Computed values

* HfO2 (Pca2_1, No. 29), hafnium-site tantalum neighboring a hydrogen interstitial, charge -3, spin 1/2, about C1 symmetry, nucleus: Hf with 7 O at 2.06 to 2.19 Å, 3.48 Å from the atom with the most spin: HSE06 (remark: hardly checked against measurements for such a metal; the electron may be partly the host's own; the isotropic part lacks core polarization) ¹⁷⁷Hf principal hyperfine coupling constant (smallest in magnitude) 13.3 MHz, intermediate-magnitude principal value of the ¹⁷⁷Hf hyperfine tensor 14.2 MHz, hafnium-177 hyperfine interaction tensor eigenvalue farthest from zero 14.8 MHz